First-principles data

BaAgCuSiTe4 (space group Cc); DFT (r2SCAN); density: 5.52 g/cm³; energy above competing phases: 16 meV/atom; cohesive energy: 3.45 eV/atom
tetragonal TlNi4O8 (space group I4/m); DFT (r2SCAN); density: 7.25 g/cm³; cohesive energy: 4.28 eV/atom; states at Fermi level: 0.35 per eV per atom
orthorhombic Tm2GaSi3 (space group Imm2); DFT (r2SCAN); density: 7.26 g/cm³; energy above competing phases: 62 meV/atom; states at Fermi level: 0.37 per eV per atom
rhombohedral Li4Al3NbO8 (space group R3m); DFT (r2SCAN); density: 4.06 g/cm³; cohesive energy: 5.75 eV/atom